When the ZnSnSb2(110)/ZnTe(110) heterojunction is calculated with HSE06 (remark: not checked against measurements), the valence offset (film less substrate) is 0.84 eV and the conduction offset (film less substrate) is -0.84 eV.
We ran r2SCAN+rVV10 with HSE06 band edges on the Ta3Al2C(100)/AgTaF6(001) interface (remark: this method failed a lab check: a barrier's change between two metals on one substrate) and found that its electron barrier is 0.97 eV and its hole barrier is 4.23 eV.
When InP/In0.75Ga0.25As on In0.625Al0.375As(110) is calculated with HSE06 + SOC, the electron barrier from the first layer into the second is -0.363 eV, the hole barrier from the first layer into the second is -0.472 eV, the calculated first layer's gap is 1.286 eV and the calculated second layer's gap is 0.451 eV.
When I41/a CaMoO4(001) on Pnma Sr2Sn(100) is calculated with r2SCAN+rVV10 with HSE06 band edges, the valence offset (film less substrate) is -4.54 eV and the conduction offset (film less substrate) is -0.24 eV.
We ran r2SCAN+rVV10 with HSE06 band edges on the SrTiO3(100)/WS2(0001) heterojunction and found that its valence offset (film less substrate) is -1.45 eV and its conduction offset (film less substrate) is 0.38 eV.
When Fd-3m ZnAl2S4(111) on R-3m Th3N4(0001) is calculated with r2SCAN+rVV10, the work of separation is 1.81 J/m², the shortest distance across is 1.79 Å and the interface dipole is 0.56 eV.
When Al0.75Ga0.25As/AlAs on AlAs(001) is calculated with HSE06 + SOC, the electron barrier from the first layer into the second is -0.133 eV, the hole barrier from the first layer into the second is 0.155 eV, the calculated first layer's gap is 1.971 eV and the calculated second layer's gap is 1.992 eV.
We ran r2SCAN+rVV10 on RbLuSe2(10-14)/CoSb3(110) and found that its shortest distance across is 2.33 Å.
We ran r2SCAN+rVV10 on the Ir(111)–HfGeO4(001) (scheelite structure) interface and found that its spacing is 2.02 Å.
We ran HSE06 + SOC on In0.5Al0.5Sb/InAs0.3125Sb0.6875 on InAs0.3125Sb0.6875(110) (remark: a layer has next to no gap) and found that its electron barrier from the first layer into the second is -0.891 eV, its hole barrier from the first layer into the second is -0.074 eV, its calculated first layer's gap is 0.899 eV and its calculated second layer's gap is -0.066 eV.
We ran r2SCAN+rVV10 with HSE06 band edges on Fd-3m Si(110) on Pmc21 AlGaN2(100) [wurtzite (11-20)] and found that its valence offset (film less substrate) is 2.17 eV and its conduction offset (film less substrate) is -1.10 eV.
When AgAlSe2(101)/Rh2S3(100) is calculated with r2SCAN+rVV10, the work of separation is 0.74 J/m², the shortest distance across is 2.51 Å and the interface dipole is 0.07 eV.